α-cristobalite SiO2(101) with 4.9 F per nm², etch step (*O)3SiF + Cl(g) → (*O)2SiClF + *O• (Cl• breaking the Si-O back bond, from the Si side), 1.63 nm² cell / HSE06-D3(BJ)//r²SCAN+rVV10 (remark: not checked against measurements; without the halogen atom's spin-orbit coupling) / E_ads of the reactant (negative if bound): -0.14 eV / product energy relative to the separated reactants: 1.05 eV